Task: estimate the result of a collision-limit estimate on ωB97M(2)//PBE0-D3(BJ) for the gas-phase reaction HfCpCl3 → HfCl3 + Cp (remark: not checked against measurements).
Answer: log10 of an upper bound on the high-pressure rate constant in s⁻¹ at 200 °C -30.1, log10 of an upper bound on the high-pressure rate constant in s⁻¹ at 300 °C -21.5 and log10 of an upper bound on the high-pressure rate constant in s⁻¹ at 400 °C -15.4

Task: estimate the HSE06 on r2SCAN geometries result for an In atom (bonded to 6 O at 2.09 to 2.37 Å) in In-Ga-Zn oxide (amorphous, 5:1:3 metal atomic ratio) (non-defective cell, melt-quench realization 5) (remark: such values missed their lab check, which had only other elements; a learned potential made the glass).
Answer: ¹¹⁵In NQCC (C_Q) -285 MHz

Q: What does ωB97M-V/SMD//B3LYP-D4 give for the aqueous cleavage of the Si-B bond of SiF3-BH3⁻ (a cluster model of boron-doped silicon) by F⁻ (with 3 extra explicit water molecules and 1 M etchant, via an associative route) (remark: this method missed its lab check; continuum solvation is poor at so high a charge)?
A: The electronic energy of the product complex relative to the isolated reactants is -135.8 kJ mol⁻¹.

Q: What does PBE0-D3(BJ)//ωB97X-D3(BJ) give for the product complex of the gas-phase protolysis Ir(cod)Cp + CH3OH → Ir(CH3O)(cod) + CpH (singlet; cod: 1,5-cyclooctadiene) (remark: not checked against measurements)?
A: The H(298 K) − ΣH(free reactants, 298 K) is 80.0 kJ mol⁻¹.

Task: estimate the HSE06 ΔSCF on r2SCAN+rVV10 geometries result for a C atom (in CH3; bonded to 3 H, and to Ga of the surface) of reacted AlMe2Cl (split into CH3AlCl (on Ga and O) and CH3 (on Ga)) on beta-Ga2O3 (010) (clean surface) (areal coverage of 0.73 per square nanometer) (remark: not checked against measurements; the surface is metastable, as it has a lower form; other products may be lower).
Answer: C 1s core-electron binding energy shift (ΔCEBE) relative to C attached to 3 H and Al in an isolated (CH3)2AlCl molecule -0.83 eV

Task: estimate the optB88-vdW//rev-vdW-DF2 result for Al(C2H5)2Cl adsorbed on the Al-terminated (110) surface of γ-TiAl (remark: the same calculation in rev-vdW-DF2 missed its lab check on binding energies; some starts fell apart, so it may be short-lived).
Answer: harmonic Gibbs free energy of adsorption at 10 Pa and 200 °C -0.10 eV and harmonic Gibbs free energy of adsorption at 10 Pa and 300 °C 0.18 eV

Task: estimate the transition-state theory on r2SCAN+rVV10 result for the reaction PH2C(CH3)3(g) → PHC(CH3)3* + H* (dissociative adsorption) at the two atoms of one dimer (bare Ge and bare Ge) on 2×1-reconstructed clean Ge(001) (lateral cell area of 2.56 nm²) (remark: this method missed its lab check on barriers).
Answer: log10 of the rate constant in s⁻¹ from the adsorbed state at 300 °C 5.8, log10 of the rate constant in s⁻¹ from the adsorbed state at 400 °C 6.8 and log10 of the rate constant in s⁻¹ from the adsorbed state at 500 °C 7.6

Task: estimate the HSE06 result for an interstitial H atom adjacent to N on the O site in zincite (ZnO) (total spin moment of 1 μB in the +1 charge state and 0 μB in the 0 charge state, with a metastable structure in the 0 charge state).
Answer: mass-weighted lattice relaxation ΔQ between the +1 and 0 charge states 3.69 amu^½ Å and largest atom displacement on changing charge state, +1/0 0.74 Å